Computed values

With r2SCAN+rVV10, we obtain for KBiCl4 (No. 15) a distance between the nearest bismuth and chlorine atoms of 2.61 Å and a distance between the nearest potassium and chlorine atoms of 3.09 Å.

Calculations on Ca3EuTi4O12 (No. 6) with r2SCAN yield a distance between the nearest titanium and oxygen atoms of 1.94 Å, a distance between the nearest calcium and oxygen atoms of 2.35 Å and a distance between the nearest europium and oxygen atoms of 2.42 Å.